First-principles data

According to r²SCAN, Lu16V15SbO64 [I-4m2] has a calculated band gap of 3.40 eV.

According to r²SCAN+rVV10, chalcopyrite AgAlS2 has an elongation of the equilibrium shape of 1.18, a flatness of the equilibrium shape of 1, a share of the equilibrium shape on its main form of face of 56 %, a mean surface energy of the equilibrium shape of 0.71 J/m², a formation energy of a 5 nm particle of -0.785 eV per atom and a sphericity of the equilibrium shape of 0.92.

At the r²SCAN+rVV10 level, a (210)-oriented ScRhGe surface [Pnma] shows a surface energy of 1.90 J/m².

At the OFR2 level, Fe5Co6Ga [Immm] shows a largest atomic moment of 2.90 μB, a magnetisation of 2.07 T, a size of the spin polarisation at Fermi level of 28 % and a lead of parallel spins over the best other order of 116 meV per magnetic atom.

According to r²SCAN+rVV10, CuMnGaS3 [C2221] has a formation energy of -0.84 eV per atom.

According to r²SCAN, a (001)-oriented C38-type MnAlGe surface (remark: on (001), next to Al and Ge) has a barrier to splitting gaseous H2 in r2SCAN of 0.46 eV, an energy of H2's fragments side by side in r2SCAN of -0.17 eV and a transition-state energy for splitting H2 in r2SCAN of 0.46 eV.

At the r²SCAN+rVV10, against HSE06's band edges level, a Tl-on-Zn substitution in CdZn2Se3 [Cc] shows a defect's donor level, below the conduction-band bottom of 0.59 eV, a defect's deepest level, from the nearer band edge of 0.59 eV, a peak of the defect's emission of 1.02 eV and a defect's classical barrier to capture of 0.57 eV.

According to the study of doping limits (r²SCAN, against HSE06's band edges), Lu3AlO6 [R-3] has a n-type doping limit below the conduction-band bottom of 0.33 eV and a p-type doping limit above the valence-band top of 0.64 eV.

According to r²SCAN+rVV10, Cu2TcCl6 [R-3] has a magnetisation with spins free to turn of 0.00 T and a lead of the lowest order, collinear or not, over parallel spins of 19 meV per magnetic atom.

At the RPBE level, ScAu2Al [Fm-3m] (compare: mixture) shows a volume in RPBE of 18.41 Å³ per atom and a formation energy in RPBE of -0.689 eV per atom.

At the r²SCAN+rVV10 level, ordered Ge0.75Si0.25Te [R3m] shows a volume of 26.7 Å³ per atom.

According to r²SCAN+U, Ba2VO4 [P21/c] has a formation energy of -2.96 eV per atom.

At the r²SCAN level, Ru3Te8 [R-3] shows a density of 8.00 g/cm³, an energy above competing phases of 95 meV/atom, a cohesive energy of 3.60 eV/atom and a states at Fermi level of 0.58 per eV per atom.

According to r²SCAN, rock-salt NbC (treated as non-magnetic) has a formation energy of -0.64 eV per atom. Experiment gives NbC (NaCl type, Fm-3m) a formation enthalpy of -33 kcal/mol (298 K).

At the r²SCAN level, Li7VAs4 [C2/c] shows a shear modulus of 30 GPa and a Young's modulus of 72 GPa.

According to r²SCAN, MnIn8(PF6)7F6 [P1] (remark: the magnetic order is undecided) has a net magnetic moment of 0.03 μB per atom.